| Formula | Space group | Theory | Formation energy from the elements [eV per atom] |
|---|---|---|---|
| Mn3Co6Ga2Si | P-3m1, No. 164 | MACE-MPA-0 (machine-learned potential) | -0.3 |